| Crystal | Space group | System | Theory | Remark | Result |
|---|---|---|---|---|---|
| Pb-doped InAs (F-43m, 2.8×10²⁰ cm⁻³, 1.56% of In sites substituted) | - | non-SOC calculation, ordered array of charge-neutral dopants, undoped r2SCAN+rVV10 cell parameters | TASK on r²SCAN geometries | not checked against measurements; dopant states pin the Fermi level, so the carrier count is an estimate | Fermi level position above the conduction band edge of the undoped host in the rigid-band approximation (RBA) at the same electron count 0.484 eV; D(EF) for rigid bands of the pure host at matched electron density 1.4e+20 per eV per cm³ |
| ordered Hf0.5Zr0.5O2 | Pc | complex formed by Y replacing Zr and Al replacing Hf, polar orthorhombic phase, Hf and Zr in alternate (001) planes, charge -1, spin 1/2, about C1 symmetry, nucleus: Zr with 7 O at 2.00 to 2.31 Å, 3.2 Å from the atom with the most spin | hybrid DFT (HSE06) | this charge is never the stable one; the isotropic part is numerically unsure by about 3 MHz; the isotropic part lacks core polarization | isotropic component of the ⁹¹Zr hyperfine tensor 1.62 MHz |